Formula, Symmetry, Method, Result
monoclinic PrGdCl₃, "C2/m, No. 12", r2SCAN+rVV10 shifted to the HSE06 gap, refractive index at 589 nm (at 6° from c) 2.47; refractive index at 589 nm (nearly perpendicular to the bc plane) 2.35; refractive index at 589 nm (along b) 4.32
monoclinic Na₂UO₃, "C2/m, No. 12", r2SCAN+U shifted to the HSE06 gap, refractive index at 589 nm (perpendicular to the ab plane) 1.81; refractive index at 589 nm (along a) 1.98; refractive index at 589 nm (along b) 2.02
Li2UCl6, P-31c, r2SCAN+rVV10 shifted to the HSE06 gap, refractive index at 589 nm (across c) 1.79; refractive index at 589 nm (along c) 1.74
hexagonal NaSb₃F₁₀, "P6₃, No. 173", r2SCAN shifted to the HSE06 gap, refractive index at 589 nm (across c) 1.66; refractive index at 589 nm (along c) 1.59